- Ga3Al3NAs5 [Pmm2, orthorhombic], neutral Va_Al center (site 3 of 3), 24-atom host supercell, chemical potentials taken from the elemental phases: PBE energy of formation 3.47 eV
- BaPd2As2 [P2/m, monoclinic], neutral Va_As center, 30-atom host supercell, chemical potentials taken from the elemental phases: PET-OMat-S (machine-learned potential) (remark: doubtful: it relaxed to a cell whose proportions differ from the given one's by over 8%) energy of formation 1.41 eV
- NaSi2N3 [Cm], neutral Na vacancy, 36-atom cell, from the pure elements: r2SCAN energy of formation 3.27 eV
- WMoSeTe3 [P3m1, trigonal], neutral O_i center, 24-atom host supercell, chemical potentials taken from the elemental phases: rev-vdW-DF2 energy of formation 0.64 eV
- MnNiTi2O6 [R3, rhombohedral], neutral Ni_Mn center, 40-atom host supercell, chemical potentials taken from the elemental phases: PBE energy of formation 1.75 eV
- GaAlB2N4 [P3m1, trigonal], neutral B_Ga center, 32-atom host supercell, chemical potentials taken from the elemental phases: LDA (remark: doubtful) energy of formation -1.89 eV
- ZrTi3O8 [C222, orthorhombic], neutral Va_O center (site 2 of 3), 36-atom host supercell, chemical potentials taken from the elemental phases: r2SCAN (remark: doubtful: it includes the strain energy of another functional's geometry) energy of formation 5.73 eV
- LiSbTe2 [P-3m1, trigonal], neutral Va_Te center, 36-atom host supercell, chemical potentials taken from the elemental phases: rev-vdW-DF2 (remark: doubtful) energy of formation 1.67 eV
- HZO [Cmmm, orthorhombic], neutral Va_O center (next to 2 Hf and 1 Zr), 24-atom host supercell, chemical potentials taken from the elemental phases: PBE energy of formation 6.80 eV
- Li2ClBr [P3m1, trigonal], neutral Li_i center, 36-atom host supercell, chemical potentials taken from the elemental phases: r2SCAN (remark: doubtful: it includes the strain energy of another functional's geometry) energy of formation 2.24 eV
- PbCd4S5 [C2/m], neutral S vacancy (next to 6 Cd), 30-atom cell, from the pure elements: r2SCAN+rVV10 energy of formation 3.55 eV
- MgAl2 [P-3m1, trigonal], neutral Va_Mg center, Al-rich case, periodic cell with 24 atoms: LDA (remark: doubtful: it includes the strain energy of another functional's geometry) energy of formation 0.97 eV
- Cd2Zn3S5 [Cm, monoclinic], neutral Va_Zn center (site 3 of 3), 30-atom host supercell, chemical potentials taken from the elemental phases: PBEsol energy of formation 4.00 eV
- TiTaC2 [R-3m, rhombohedral], neutral Va_Ti center, 32-atom host supercell, chemical potentials taken from the elemental phases: optB86b-vdW (remark: doubtful: it includes the strain energy of another functional's geometry) energy of formation 7.38 eV
- SnCdSeTe [R3m, rhombohedral], neutral Sn_Se center, 28-atom host supercell, chemical potentials taken from the elemental phases: PBE energy of formation 1.32 eV
- Hf4C3N [R-3m, rhombohedral], neutral N_C center (site 1 of 2), 32-atom host supercell, chemical potentials taken from the elemental phases: PBE (remark: doubtful: it includes the strain energy of another functional's geometry) energy of formation -2.04 eV
- hcp Zn [P63/mmc], neutral O interstitial, 36-atom cell, from the pure elements: PBE (remark: doubtful: the k-mesh, or the interpolation on it, may be too coarse) energy of formation -1.13 eV
- Y2Sc3InN6 [Cm, monoclinic], neutral N_i center, 24-atom host supercell, chemical potentials taken from the elemental phases: PBE energy of formation 2.71 eV
- SnSi3O8 [Cmmm, orthorhombic], neutral Va_O center (next to 1 O, 2 Si and 1 Sn), 24-atom host supercell, chemical potentials taken from the elemental phases: LDA (remark: doubtful: it includes the strain energy of another functional's geometry) energy of formation 4.17 eV
- SnGe2Si5 [R3m], neutral Ge-on-Sn antisite, 32-atom cell, from the pure elements: WC (remark: doubtful: it includes the strain energy of another functional's geometry) energy of formation -0.37 eV
- GeSi3O8 [C2/m, monoclinic], neutral Va_Si center (site 1 of 2), 36-atom host supercell, chemical potentials taken from the elemental phases: SevenNet-l3i5 (machine-learned potential) energy of formation 14.02 eV
- AsSbSe3 [Pnma, orthorhombic], neutral Va_As center, 40-atom host supercell, chemical potentials taken from the elemental phases: r2SCAN+rVV10 (remark: doubtful: it includes the strain energy of another functional's geometry) energy of formation 2.31 eV
- In3Al2P5 [Imm2, orthorhombic], neutral Cu_i center, 30-atom host supercell, chemical potentials taken from the elemental phases: r2SCAN (remark: doubtful: it includes the strain energy of another functional's geometry) energy of formation 2.22 eV
- Pt3Se4S2 [R3], neutral S-on-Se antisite (site 1 of 2), 36-atom cell, from the pure elements: PBE (remark: doubtful: it includes the strain energy of another functional's geometry) energy of formation -0.10 eV